formula, symmetry, case, functional, remark, result, measured
ordered InSe0.75S0.25, Cm, "nanosheet, 2-layer-thick film", HSE06@PBE, -, calculated minimum direct band gap 1.779 eV, -
β-Si3N4 (0001), -, d_slab = 4.4 Å, DFT (PBEsol), -, γ_surf 3.03 J m⁻², "Si3N4 (phase not stated): mean surface energy 1.8 J/m² (powder, clean, not oxidised)"
SiO2, I-4, "neutral O_i defect, 36-atom supercell", DFT (PBE), -, calculated largest gap near EF 4.492 eV; calculated ε(lowest unoccupied) − ε(highest occupied) 4.492 eV, "undoped SiO2 (amorphous, fused silica): band gap 8.7 eV"
hcp Au (0001), P63/mmc, d_slab = 21.9 Å, DFT (PBEsol), "doubtful: the k-mesh, or the interpolation on it, may be too coarse", E_vac − EF 5.35 eV, Au (Fm-3m): work function 5.1 eV (approximate)
B1 MgS (001), -, d_slab = 12.9 Å, DFT (PBE), -, ionization energy 5.49 eV, -
B20 AlPt (001), -, d_slab = 7.3 Å, DFT (PBEsol), -, γ_surf 1.63 J m⁻², -
InGaAl2P4, R3m, -, HSE06+D3(BJ), -, calculated minimum direct band gap 2.224 eV, -
NbNiAl2, I-4m2, -, DFT-LDA, doubtful: it includes the strain energy of another functional's geometry, ΔEf -0.26 eV per atom, -